Simulation summary

When Zn2STe [I-42d] is calculated with LDA, the cell volume per atom is 23.0 Å^3/atom.
We ran r2SCAN on ZrNbIr10 [C2/m] and found that its bulk modulus B0 is 325 GPa.
We ran vdW-DF-cx on CuSnGeO5 [C2/c] (on the lattice of CdSnGeO5) and found that its calculated energy gap is 0.00 eV.
We ran DD-RSH-CAM on Nb2O5 [P-1] (at 16 GPa) and found that its calculated minimum direct energy gap is 4.288 eV. In experiments on Nb2O5 (orthorhombic, Pbam) at ambient pressure, the band gap is 3.5 eV.
We ran rSCAN on RhAl2 [Fm-3m] and found that its electronic density of states near the Fermi level (within about 0.2 eV) is 0.457 states/eV per atom and its ⟨vF⟩ is 8.386 10⁵ m/s.
When PtS2 [R-3m] (at 8 GPa) is calculated with HSE06+D3, the lattice constant a is 3.439 Å, the c is 16.66 Å, the crystal density is 7.566 g cm⁻³, the mean nearest-neighbour (NN) spacing is 2.341 Å, the minimum first-shell distance around Pt is 2.341 Å and the longest Pt bond length in the first coordination shell is 2.341 Å. In experiments on PtS2 (P-3m1) at ambient pressure, the density is 7.85 g/cm³ (300 K).
When BaTl2Se2O8 [R-3m] is calculated with PBEsol, the cell volume per atom is 16.7 Å^3/atom.
We ran PET-OMat-S (machine-learned potential) on Ba2Hf13O22 [Cmce] (remark: without LO-TO splitting) and found that its maximum zone-center phonon frequency (no LO-TO splitting) is 605 1/cm.